Calculated properties

Compound  Space group  System  Theory  Remark  Result
thermal ALD of Co on Co(0001) from CoCp(CO)2, then HCOOH  -  doses: 10 Pa for 2 s then 100 Pa for 10 s, with 5 s purges  a mean-field microkinetic model on optB88-vdW//rev-vdW-DF2 (worse than guessing on published processes)  this model missed its lab check; the model has no sink for the precursor's carbon, so any that stays limits growth; self-limited growth  net Co loading per cycle at T = 400 °C 3.4 atoms/nm²
As dangling bond (backed by three Ga) near the interface of HfO<sub>2</sub> on GaAs(110)  -  1.2 Å into the GaAs from interface 2, the lower (110) face of GaAs against HfO2, total charge 0, reaction: As• + NH3 → As-NH2 + H  RPBE  one path at one site in one model; the released atom ends up bonded, not free; not checked against measurements  reaction energy 1.72 eV
monoclinic zirconium oxide  P2<sub>1</sub>/c, No. 14  substitutional gallium impurity at the zirconium site adjacent to a substitutional niobium impurity at the zirconium site (Ga<sub>Zr</sub>–Nb<sub>Zr</sub>), charge +1, spin 1/2, about C1 symmetry, nucleus: Zr with 7 O at 2.04 to 2.27 Å, 2.27 Å from the atom with the most spin  PBEsol on HSE06 geometries  a lower, rearranged state exists; the isotropic part lacks core polarization  ⁹¹Zr anisotropic hyperfine coupling constant b (A∥ = a + 2b) 0.43 MHz
Si3H8 adsorbed on Si-terminated MnP-type RhSi(011) (axes b < a < c) precovered with 4.4 CH2CHCH2 per nm²  -  in-plane cell area 1.58 nm²  optB88-vdW//rev-vdW-DF2  the same calculation in rev-vdW-DF2 missed its lab check on clean surfaces; an adsorbed state may be short-lived; it may split as it lands; it binds differently on the clean surface  adsorption energy relative to that on the clean surface (positive = destabilized) 0.27 eV
Ir(111) slab with a p(2×2) array of O adatoms in threefold fcc positions (¼ monolayer)  -  C atom (bonded to 3 H and C; one of 2 alike) of intact adsorbed SiH3(NEt2), at a coverage of 0.98/nm²  PBEsol ΔSCF on r2SCAN+rVV10 geometries  not checked against measurements; at best metastable, as a reacted form is lower  core-level C 1s binding-energy shift (relative to C bonded to 3 H and C in gaseous SiH3(NEt2), after adding the adsorbate-free surface's work function) -0.65 eV
α-cristobalite SiO<sub>2</sub>(101) slab terminated by 4.9 single Si–OH groups per nm² of surface  -  etch step (*O)HfF3 + H2O(g) → *OH + HfF3(OH)(g) (H2O breaking the last Hf-O back bond; once the site has reacted with 2 HF; Hf in place of the reacting Si atom; the site also has a dative bond to *OH), simulation cell of 1.63 nm²  r2SCAN+rVV10  the reference surface relaxed to a lower form; the saddle covers only part of the step; charges from the smooth valence density  Bader charge on the reacting Hf in the TS 2.74 e; Bader charge on the reacting H in the TS 0.68 e
monoclinic HfO2  P21/c  Os on Hf's site, charge +1, spin 3/2, about C1 symmetry, nucleus: O with 1 Os at 1.94 Å and 2 Hf at 2.11 Å, 1.94 Å from the atom with the most spin  DD-PBE0 on HSE06 geometries  -  ¹⁷O Fermi contact term -3.34 MHz; axial component of the ¹⁷O hyperfine tensor, (A∥ − A<sub>iso</sub>)/2 -4.16 MHz; nuclear quadrupole coupling constant of ¹⁷O -4.22 MHz; atomic spin population (Voronoi partitioning) 0.110 electrons
cubic Y2O3  Ia-3  Cu on Y's site, charge -1, spin 1/2, on the Y site with 6 O at a mean 2.28 Å, about C1 symmetry, nucleus: Cu with 4 O at 1.96 to 2.13 Å, part of the defect and with the most spin  PBEsol on HSE06 geometries  not checked against measurements  ⁶³Cu NQCC (eQV_zz/h) 55.4 MHz
hcp Ru Σ7 (0001) twist grain boundary containing S  -  best interstitial site found, one segregated atom per 1.33 nm² of boundary plane  r2SCAN  this method missed its lab check  ΔE<sub>seg</sub> (bulk Ru substitutional reference, negative = exothermic segregation) -0.93 eV
F on O's site in amorphous In-Ga oxide (In:Ga = 1:5)  -  at an O site originally bonded to Ga at 1.89 Å, Ga at 1.93 Å, Ga at 2.06 Å, Ga at 2.28 Å  DD-PBE0  a learned potential made the glass; not checked against measurements; one site in one model; one of its charges may have a lower form; includes a lasting rearrangement of the glass  (+/-) defect level below the bottom of the conduction band -0.46 eV
diamond cubic elemental silicon  Fd-3m, No. 227  antimony on a lattice site adjacent to tellurium on a lattice site (Sb<sub>Si</sub>–Te<sub>Si</sub>), charge 0, spin 1/2, about C3v symmetry, nucleus: Te with 3 Si at 2.56 to 2.57 Å and 1 Sb at 3.25 Å, part of the defect, 2.56 Å from the atom with the most spin  DD-PBE0 on HSE06 geometries  the cell is far too small for this state  atomic spin population (Voronoi partitioning) 0.028 electrons
wurtzite gallium mononitride  P6<sub>3</sub>mc, No. 186  substitutional cadmium impurity at the gallium site adjacent to a substitutional fluorine impurity at the nitrogen site (Cd<sub>Ga</sub>–F<sub>N</sub>), charge +1, Cs symmetry, atom: the defect's F, with 3 Ga and 1 Cd as neighbours  r2SCAN  -  Einstein wavenumber ν̃_E in the stiffest direction with the remaining atoms held fixed 287 cm-1; Einstein wavenumber along the intermediate principal axis (all other atoms fixed) 276 cm-1; Einstein wavenumber along the softest principal axis (all other atoms fixed) 252 cm-1